DFT results

Crystal	Symmetry	Case	Theory	Remark	Result
otherwise clean Ge(001) 2×1 surface with one substitutional C atom dimerised with the first atom	-	reaction H* + H* → H2(g) (recombinative desorption) at neighbouring atoms of two dimers in one row (Ge-H and Ge-H), 2.56 nm² cell	transition-state theory on r²SCAN+rVV10	this method missed its lab check on barriers; a spin crossing wasn't calculated	log k (base 10, s⁻¹), 300 °C -0.2; log k (base 10, s⁻¹), 400 °C 1.8; log k (base 10, s⁻¹), 500 °C 3.3
CTi	Fm-3m	point defect Co_C, rich limits set by the pure elements or spontaneous vacancies, ignoring other compounds	RPBE on r²SCAN geometries	not checked against measurements	E_sol(Co), Ti-rich, μ_Co = E_bulk(Co) 3.30 eV; E_sol(Co), C-rich, μ_Co = E_bulk(Co) 3.80 eV
amorphous mixed oxide of indium, gallium and zinc in the atomic proportions 1:1:2	-	Ga atom (bonded to 4 O at 1.81 to 1.90 Å), defect-free, quenched sample 2	DFT-r2SCAN	such values missed their lab check; a learned potential made the glass	⁷¹Ga C_Q -23.2 MHz; ηQ 0.35
initially bare W(110), after adsorbing 14.2 Cl per nm²	-	removal of one surface atom as WCl4(g), 0.85 nm² cell	RPBE//r²SCAN+rVV10	not checked against measurements; a rebuilt layer, which a real surface needn't reach; an upper bound	lowest removal energy found among the sites, with any ligands supplied by the surface -0.18 eV
bare (0001) face of ruthenium	-	octylphosphonic acid adsorbed, 1.57 nm² cell, gas at 10 Pa	transition-state theory on rev-vdW-DF2//r²SCAN+rVV10	this method missed its lab check on desorption; crowded by its periodic images	log10 of the fractional coverage of physisorbed or chemisorbed intact molecules in equilibrium with the gas at 250 °C, not counting reactions 0.0
AlN(10-10) with coadsorbed NH2 (one on each surface Al) and H (one on each surface N)	-	etch step *Al + *NH2 + HF(g) + H2O(g) → *Al-F + H2O(g) + NH3(g) (HF turning NH2 into NH3, with H2O as the proton's relay), 0.93 nm² cell	r²SCAN+rVV10	-	pre-reaction highest occupied energy level of the slab with respect to vacuum -5.28 eV; energy of the lowest unoccupied state of the initial slab, referenced to vacuum -1.13 eV; E_HOMO − E_vac of the slab (after the step, any gaseous product desorbed) -5.55 eV; position of the slab's lowest empty electronic level after the step and loss of any gaseous product (vacuum level set to zero) -1.38 eV
the aqueous equilibrium [Cu(H2O)4]⁺ + C2H3N3 ⇌ [Cu(C2H3N3)(H2O)2]⁺ + 2 H2O	-	ligand, in any protonation state: 1,2,4-triazole	PBE0-D3(BJ)/SMD//B3LYP-D4 with no outer waters	the same calculation in ωB97M-V/SMD missed its lab check; the method's mean absolute error on like measurements is 8.8 log units	log₁₀ K_bind (25 °C) 6.1
reaction SnFBr3(g) + e⁻ → SnFBr2⁺(g) + Br(g) + 2e⁻	-	-	PBE0-D3(BJ)//ωB97X-D3(BJ)	not checked against measurements	0 K thermochemical threshold energy 11.65 eV
the aqueous oxidation of the Si-H bond of Si(SiH3)F2-H (a cluster model of silicon) by peracetic acid	-	3 further explicit waters, etchant at 1 mol/L, multistep oxidation	r²SCAN-D4/SMD//B3LYP-D4	this method missed its lab check	Gibbs energy of activation at 25 °C taken as the largest increase from the reactants or any preceding minimum 22.6 kJ mol⁻¹; base-10 logarithm of the per-bond Eyring rate in s⁻¹ at 25 °C and an etchant concentration of 1 mol L⁻¹ 8.8
reaction of the HF2⁻ anion with SiH3–SnH3 (model compound for SiGeSn) that cleaves the Si–Sn linkage in water	-	3 further explicit waters, etchant at 1 mol/L, associative path	DLPNO-CCSD(T)/CBS//B3LYP-D4 plus ωB97M-V/SMD solvation	this method missed its lab check; the change with temperature is unreliable	base-10 logarithm of the per-bond Eyring rate in s⁻¹ at 80 °C and an etchant concentration of 1 mol L⁻¹ 2.0
InGaZnO4 (amorphous, quench rate = 270 K/ps)	-	O atom (bonded to 2 Ga and 1 Zn; 2.60 Å from the defect) at interstitial H (charge -1; as H on metal; nearest metals Zn at 1.7 Å, In at 1.9 Å, Zn at 2.6 Å, Ga at 2.8 Å and Ga at 3.0 Å)	DFT-r2SCAN	such values missed their lab check; a learned potential made the glass; usually not the lowest form at this charge	¹⁷O QCC (C_Q) 5.71 MHz; ηQ 0.38
interstitial O2 molecule in amorphous In-Ga-Zn oxide (In:Ga:Zn = 2:3:1)	-	at a site beside a void where it rests at charge 0 as a triplet O2 molecule, with O bonded to no metal, and O bonded to no metal, Fermi level at the conduction band minimum, against O2 gas	DFT-HSE06	a learned potential made the glass; not checked against measurements, and a related check on crystals missed; without dispersion; one site in one model	energy of formation for charge state 0 1.19 eV; energy of formation for charge state -2 -0.12 eV
clean Si(001)-2×1, with one Sn atom in the nearest like top site that isn't bonded to the site	-	reaction GeH4(g) → GeH3* + H* (dissociative adsorption) at the two atoms of one dimer (bare Si and bare Si), 2.36 nm² cell	transition-state theory on HSE06-D3(BJ)//r²SCAN+rVV10	r2SCAN+rVV10 missed its lab check on barriers	log10 of the number of barrier crossings per second per free site from the gas at 1 Torr, 400 °C 3.6; log10 of the number of barrier crossings per second per free site from the gas at 1 Torr, 600 °C 3.5; log10 of the number of barrier crossings per second per free site from the gas at 1 Torr, 800 °C 3.5; log10 of the number of barrier crossings per second per free site from the gas at 1 Torr, 1000 °C 3.5; log10 of the rate constant in s⁻¹ from the adsorbed state at 400 °C 9.6; log10 of the rate constant in s⁻¹ from the adsorbed state at 600 °C 10.2
SiH2(NMe2)2 adsorbed on α-cristobalite SiO2(101) with 4.9 single silanols per nm²	-	coverage 0.61 per nm², intact	ωB97M-V//r²SCAN+rVV10	the same calculation in r2SCAN+rVV10 missed its lab check	energy of adsorption, negative when adsorption is favorable -0.92 eV
N2O adsorbed on TiN(111), with a full layer of O in the places of the next N, and H on one O in three	-	coverage 1.08 per nm², intact	rev-vdW-DF2	not checked against measurements; an idealized termination; at best metastable, as a reacted form is lower in r2SCAN+rVV10	energy of adsorption, negative when adsorption is favorable -0.34 eV
acac adsorbed on Al-terminated θ-CuAl2(001)	-	acac: acetylacetonate	rev-vdW-DF2	the surface itself rearranges	shortest interfacial C–Al bond, adsorbate C to surface Al 2.04 Å; shortest interfacial O–Al bond, adsorbate O to surface Al 1.87 Å; maximum C–C bond distance in the adsorbate 1.52 Å; max. C-O bond length (adsorbate) 1.49 Å